{"formula": "MoN", "sg": "Pnma", "case": "P migration by the interstitial mechanism, at rest P takes a site of N and pushes that atom out, in the fastest direction, along [001], under 1 bar of P2, as if the solution stayed dilute and no compound formed", "xc": "r2SCAN+rVV10 + harmonic transition-state theory on rescaled r2SCAN geometries and vibrations", "remark": "not checked against measurements; the defect's cell may have distorted, which slightly raises its energy; the small cell strains the interstitial, raising its energy; the small cell strains the saddle, raising its energy; one saddle of the network is mostly a move of host atoms, with an assumed prefactor; a lower path may have been missed; reaching this path from the most stable site may cost more", "base-10 logarithm of the permeability in atoms per meter per second at 100 °C": -74.9, "base-10 logarithm of the permeability in atoms per meter per second at 400 °C": -33.8, "base-10 logarithm of the permeability in atoms per meter per second at 800 °C": -14.7}
{"formula": "ZrN", "sg": "No. 225", "case": "migration of the P interstitial, lowest-energy state has P occupying a N site with that N displaced, partial pressures of PH3 and H2 both 1 bar, assuming dilute solution and no compound", "xc": "RPBE + harmonic transition-state theory on rescaled r2SCAN geometries and vibrations", "remark": "not checked against measurements; the small cell strains the saddle, raising its energy", "base-10 logarithm of the permeability in atoms per meter per second at 100 °C": -88.5, "base-10 logarithm of the permeability in atoms per meter per second at 400 °C": -38.6, "base-10 logarithm of the permeability in atoms per meter per second at 800 °C": -15.4}
{"formula": "Al", "sg": "No. 225", "case": "migration of the S interstitial, exposed to H2S and H2 at 1 bar each, extrapolated from infinite dilution, ignoring compound formation", "xc": "r2SCAN + harmonic transition-state theory", "remark": "not checked against measurements; the barrier differs much at the rougher settings that chose the path", "base-10 logarithm of the permeability in atoms per meter per second at 100 °C": -16.7, "base-10 logarithm of the permeability in atoms per meter per second at 400 °C": -0.3, "base-10 logarithm of the permeability in atoms per meter per second at 800 °C": 7.4}
{"formula": "Ta", "sg": "No. 136", "case": "migration of the B interstitial, fastest diffusion direction, in the (001) plane, p(B2H6) = p(H2) = 1 bar, assuming a dilute solution and no compound formation", "xc": "r2SCAN+rVV10 + harmonic transition-state theory on rescaled r2SCAN geometries and vibrations", "remark": "the same calculation in r2SCAN missed its lab check on diffusivities; beyond the dilute limit, so only a formal value", "base-10 logarithm of the permeability in atoms per meter per second at 100 °C": 20.7, "base-10 logarithm of the permeability in atoms per meter per second at 400 °C": 23.9, "base-10 logarithm of the permeability in atoms per meter per second at 800 °C": 25.5}
{"formula": "TiC", "sg": "No. 225", "case": "migration of the P interstitial, lowest-energy state has P occupying a C site with that C displaced, partial pressures of PH3 and H2 both 1 bar, assuming dilute solution and no compound", "xc": "PBEsol + harmonic transition-state theory on rescaled r2SCAN geometries and vibrations", "remark": "not checked against measurements; the lowest interstitial has a host atom off its site, which may take a high barrier to reach; in the undisturbed crystal it would dissolve less, bind to vacancies more strongly and perhaps move faster; a lower path may have been missed; reaching this path from the most stable site may cost more", "base-10 logarithm of the permeability in atoms per meter per second at 100 °C": -76.5, "base-10 logarithm of the permeability in atoms per meter per second at 400 °C": -32.1, "base-10 logarithm of the permeability in atoms per meter per second at 800 °C": -11.4}
{"formula": "V2AlC", "sg": "No. 194", "case": "migration of the N interstitial, (001) in-plane, fastest direction overall, N2 gas at 1 bar, extrapolated from infinite dilution assuming no compound forms", "xc": "PBEsol + harmonic transition-state theory on rescaled r2SCAN geometries and vibrations", "remark": "not checked against measurements; one saddle of the network is mostly a move of host atoms, with an assumed prefactor; beyond the dilute limit, so only a formal value", "base-10 logarithm of the permeability in atoms per meter per second at 100 °C": 2.2, "base-10 logarithm of the permeability in atoms per meter per second at 400 °C": 9.2, "base-10 logarithm of the permeability in atoms per meter per second at 800 °C": 12.5}
{"formula": "TaN", "sg": "No. 187", "case": "migration of the P interstitial, P replacing N at rest, the N atom expelled, fastest in-plane direction of (001), 1 bar PH3 + 1 bar H2, ideal dilute solution, no compound phase", "xc": "RPBE + harmonic transition-state theory on rescaled r2SCAN geometries and vibrations", "remark": "not checked against measurements; the small cell strains the interstitial, raising its energy; the small cell strains the saddle, raising its energy; a lower path may have been missed", "base-10 logarithm of the permeability in atoms per meter per second at 100 °C": -116.9, "base-10 logarithm of the permeability in atoms per meter per second at 400 °C": -54.5, "base-10 logarithm of the permeability in atoms per meter per second at 800 °C": -25.5}
{"formula": "MoSi2", "sg": "No. 139", "case": "migration of the P interstitial, phosphorus substitutes for and ejects a lattice silicon atom during migration, along [001], where diffusion is fastest, exposed to PH3 and H2 at 1 bar each, hypothetical dilute solid solution with no compound formed", "xc": "r2SCAN + harmonic transition-state theory", "remark": "not checked against measurements", "base-10 logarithm of the permeability in atoms per meter per second at 100 °C": -70.1, "base-10 logarithm of the permeability in atoms per meter per second at 400 °C": -28.2, "base-10 logarithm of the permeability in atoms per meter per second at 800 °C": -8.6}
{"formula": "CoSi2", "sg": "No. 225", "case": "migration of the F interstitial, exposed to HF and H2 at 1 bar each, extrapolated from infinite dilution, ignoring compound formation", "xc": "r2SCAN + harmonic transition-state theory", "remark": "not checked against measurements; reaching this path from the most stable site may cost more", "base-10 logarithm of the permeability in atoms per meter per second at 100 °C": -31.6, "base-10 logarithm of the permeability in atoms per meter per second at 400 °C": -9.4, "base-10 logarithm of the permeability in atoms per meter per second at 800 °C": 1.0}
{"formula": "RuO2", "sg": "No. 136", "case": "migration of the S interstitial, fast-diffusion direction, little anisotropy, H2S/H2 atmosphere at 1 bar per gas, dilute-limit model excluding compound formation", "xc": "r2SCAN+rVV10 + harmonic transition-state theory on rescaled r2SCAN geometries and vibrations", "remark": "not checked against measurements; run without spin, though r2SCAN would give the crystal moments; a lower path may have been missed", "base-10 logarithm of the permeability in atoms per meter per second at 100 °C": -50.4, "base-10 logarithm of the permeability in atoms per meter per second at 400 °C": -19.3, "base-10 logarithm of the permeability in atoms per meter per second at 800 °C": -4.8}
{"formula": "TiSi", "sg": "Pnma", "case": "P migration by the interstitial mechanism, in the fastest direction, along [010], under 1 bar of P2, as if the solution stayed dilute and no compound formed", "xc": "RPBE + harmonic transition-state theory on rescaled r2SCAN geometries and vibrations", "remark": "not checked against measurements", "base-10 logarithm of the permeability in atoms per meter per second at 100 °C": -31.1, "base-10 logarithm of the permeability in atoms per meter per second at 400 °C": -9.7, "base-10 logarithm of the permeability in atoms per meter per second at 800 °C": 0.4}
{"formula": "IrAl", "sg": "No. 221", "case": "migration of the I interstitial, at 1 bar I2, assuming a dilute solution and no compound formation", "xc": "RPBE + harmonic transition-state theory on rescaled r2SCAN geometries and vibrations", "remark": "not checked against measurements; the real crystal is probably full of vacancies, unlike this ideal one; the small cell strains the interstitial, raising its energy; the small cell strains the saddle, raising its energy", "base-10 logarithm of the permeability in atoms per meter per second at 100 °C": -173.5, "base-10 logarithm of the permeability in atoms per meter per second at 400 °C": -88.4, "base-10 logarithm of the permeability in atoms per meter per second at 800 °C": -48.9}
{"formula": "Ta2AlC", "sg": "No. 194", "case": "migration of the Cl interstitial, fastest diffusion direction, in the (001) plane, p(HCl) = p(H2) = 1 bar, assuming a dilute solution and no compound formation", "xc": "r2SCAN + harmonic transition-state theory", "remark": "not checked against measurements", "base-10 logarithm of the permeability in atoms per meter per second at 100 °C": -57.8, "base-10 logarithm of the permeability in atoms per meter per second at 400 °C": -24.4, "base-10 logarithm of the permeability in atoms per meter per second at 800 °C": -8.8}
{"formula": "RuSi", "sg": "No. 221", "case": "migration of the Ar interstitial, Ar replacing Si at rest, the Si atom kicked out, gas reference Ar at 1 bar, dilute, no compounds formed", "xc": "r2SCAN+rVV10 + harmonic transition-state theory on rescaled r2SCAN geometries and vibrations", "remark": "not checked against measurements; the small cell strains the interstitial, raising its energy; the small cell strains the saddle, raising its energy", "base-10 logarithm of the permeability in atoms per meter per second at 100 °C": -189.0, "base-10 logarithm of the permeability in atoms per meter per second at 400 °C": -98.0, "base-10 logarithm of the permeability in atoms per meter per second at 800 °C": -55.8}
{"formula": "Co", "sg": "No. 225", "case": "migration of the Br interstitial, ferromagnetic, on the way Br takes a site of Co and pushes that atom out, under 1 bar of Br2, as if the solution stayed dilute and no compound formed", "xc": "PBEsol + harmonic transition-state theory on rescaled RPBE geometries and vibrations", "remark": "not checked against measurements; the small cell strains the interstitial, raising its energy; the small cell strains the saddle, raising its energy; one saddle of the network is mostly a move of host atoms, with an assumed prefactor", "base-10 logarithm of the permeability in atoms per meter per second at 100 °C": -70.7, "base-10 logarithm of the permeability in atoms per meter per second at 400 °C": -30.8, "base-10 logarithm of the permeability in atoms per meter per second at 800 °C": -12.3}
{"formula": "Ru2Al3", "sg": "No. 139", "case": "migration of the B interstitial, fastest diffusion direction, in the (001) plane, p(B2H6) = p(H2) = 1 bar, assuming a dilute solution and no compound formation", "xc": "PBEsol + harmonic transition-state theory on rescaled r2SCAN geometries and vibrations", "remark": "not checked against measurements", "base-10 logarithm of the permeability in atoms per meter per second at 100 °C": -7.6}
{"formula": "VSi2", "sg": "No. 180", "case": "migration of the N interstitial, (001) in-plane, fastest direction overall, N2 gas at 1 bar, extrapolated from infinite dilution assuming no compound forms", "xc": "PBEsol + harmonic transition-state theory on rescaled r2SCAN geometries and vibrations", "remark": "not checked against measurements", "base-10 logarithm of the permeability in atoms per meter per second at 100 °C": -11.6, "base-10 logarithm of the permeability in atoms per meter per second at 400 °C": 1.3, "base-10 logarithm of the permeability in atoms per meter per second at 800 °C": 7.4}
{"formula": "NbAl3", "sg": "No. 139", "case": "migration of the He interstitial, maximum over directions in the (001) plane, p(He) = 1 bar, assuming infinite dilution and no compound formation", "xc": "PBEsol + harmonic transition-state theory on rescaled r2SCAN geometries and vibrations", "remark": "not checked against measurements; one hop wasn't confirmed by a DFT saddle, so a barrier may be higher", "base-10 logarithm of the permeability in atoms per meter per second at 100 °C": -44.9, "base-10 logarithm of the permeability in atoms per meter per second at 400 °C": -17.5, "base-10 logarithm of the permeability in atoms per meter per second at 800 °C": -4.8}
{"formula": "Hf", "sg": "No. 194", "case": "migration of the F interstitial, fast-diffusion direction, little anisotropy, HF/H2 atmosphere at 1 bar per gas, dilute-limit model excluding compound formation", "xc": "PBEsol + harmonic transition-state theory on rescaled r2SCAN geometries and vibrations", "remark": "not checked against measurements; beyond the dilute limit, so only a formal value", "base-10 logarithm of the permeability in atoms per meter per second at 100 °C": 8.6, "base-10 logarithm of the permeability in atoms per meter per second at 400 °C": 12.7, "base-10 logarithm of the permeability in atoms per meter per second at 800 °C": 14.7}
{"formula": "TaSi2", "sg": "No. 180", "case": "migration of the Cl interstitial, (001) in-plane, fastest direction overall, Cl2 gas at 1 bar, extrapolated from infinite dilution assuming no compound forms", "xc": "r2SCAN+rVV10 + harmonic transition-state theory on rescaled r2SCAN geometries and vibrations", "remark": "not checked against measurements; one saddle of the network is mostly a move of host atoms, with an assumed prefactor", "base-10 logarithm of the permeability in atoms per meter per second at 100 °C": -82.3, "base-10 logarithm of the permeability in atoms per meter per second at 400 °C": -37.8, "base-10 logarithm of the permeability in atoms per meter per second at 800 °C": -17.2}
{"formula": "ZrSi2", "sg": "No. 63", "case": "migration of the Cl interstitial, in its stable configuration Cl displaces Si and occupies its site, along [100], where diffusion is fastest, HCl and H2 partial pressures of 1 bar each, dilute limit assumed, compound formation neglected", "xc": "r2SCAN+rVV10 + harmonic transition-state theory on rescaled r2SCAN geometries and vibrations", "remark": "not checked against measurements; one saddle of the network is mostly a move of host atoms, with an assumed prefactor; reaching this path from the most stable site may cost more", "base-10 logarithm of the permeability in atoms per meter per second at 100 °C": -62.1, "base-10 logarithm of the permeability in atoms per meter per second at 400 °C": -26.9, "base-10 logarithm of the permeability in atoms per meter per second at 800 °C": -10.4}
{"formula": "Nb", "sg": "Im-3m", "case": "F migration by the interstitial mechanism, under 1 bar each of HF and H2, as if the solution stayed dilute and no compound formed", "xc": "RPBE + harmonic transition-state theory on rescaled r2SCAN geometries and vibrations", "remark": "not checked against measurements", "base-10 logarithm of the permeability in atoms per meter per second at 100 °C": -5.5, "base-10 logarithm of the permeability in atoms per meter per second at 400 °C": 4.8, "base-10 logarithm of the permeability in atoms per meter per second at 800 °C": 9.7}